First-principles data

When the gas-phase reaction AlH2F → AlF + H2 is calculated with r2SCAN-D4//PBE0-D3(BJ) (remark: not checked against measurements), the reaction enthalpy at 298 K is 72.9 kJ/mol. When wurtzite GaN with Lu on 33.3% of the cation sites (stress-free, one quasi-random Ga32Lu16N48 cell, lowest unconstrained path found for polarization reversal in 48 formula units) is calculated with HSE06 on r2SCAN+rVV10 geometries, the computed band gap (at the transition state) is 2.84 eV. We ran r2SCAN+rVV10 on Gd-substituted wurtzite AlN (8.33% cation-site substitution) ((0001) film, -2% epitaxial strain, one Al<sub>44</sub>Gd<sub>4</sub>N<sub>48</sub> SQS supercell, single-domain state) (remark: this method missed its lab check) and found that its piezoelectric constant d33,f of a clamped film (along its normal) is 3.23 pm/V. We ran scalar-relativistic MP2 on an isolated pair of neutral Ni and Pt atoms (lowest electronic state found, relative to the separate atoms) (remark: not checked against measurements) and found that its interaction energy (0.9 Å apart) is 254.5 eV. When a Zn atom (bonded to 4 O at 1.88 to 2.17 Å) in amorphous In-Ga-Zn-O (In:Ga:Zn = 2:1:2) (no defects, quench #1) is calculated with r²SCAN (remark: such values missed their lab check; a learned potential made the glass), the quadrupole coupling C_Q of ⁶⁷Zn is -27.1 MHz and the field-gradient asymmetry η is 0.65. We ran r2SCAN on r2SCAN+rVV10 geometries on reacted AlMe2Cl (split into CH3AlCl (on Ni and Si) and CH3 (on Si)) on bare NiSi(010), in the setting Pnma, whose b is the shortest axis (coverage 0.89 per nm²) (remark: the thin slab distorts; the surface is metastable, as it has a lower form; other products may be lower) and found that its work function with the adsorbate is 4.63 eV. We ran r2SCAN+rVV10 on calcium-doped tetragonal HfO<sub>2</sub> (space group P42/nmc) with Ca on 3.12% of its cation sites and compensating vacancies on 1.56% of its O sites (in-plane lattice fixed to the polar phase's (111) plane at +1% biaxial strain, most stable orientation of this phase, one Hf<sub>31</sub>CaO<sub>63</sub> special quasirandom structure) (remark: the tetragonal cell is distorted, and is tetragonal only on average) and found that its mean Born effective charge of Ca is 2.52 e, its mean Born effective charge of Hf is 5.18 e and its mean Born effective charge of O is -2.59 e. We ran transition-state theory on optB88-vdW//r2SCAN+rVV10 (no better than guessing on published processes) on the initial uptake of pentakis(dimethylamido)tantalum after the inhibitor acetylacetone (enol) (100 Pa; a layer with a one-molecule gap in each cell wherever it stays) on bare W(110) versus methylated amorphous SiO2 (a model of SiOCH), with 2.8 Si-CH3 and 1.4 OH per nm² (precursor at 10 Pa) (remark: r2SCAN+rVV10 missed its lab check on sticking probabilities; first steps on ideal surfaces, not a film's selectivity; one patch of a glass that a learned potential made; the slab may have a lower form; this approach missed its lab check on selectivity; uptake on W(110) is rough) and found that its log10 of the uptake rate on W(110) over that on SiOCH (150 °C) is -13.2 and its log10 of the uptake rate on W(110) over that on SiOCH (250 °C) is -12.8.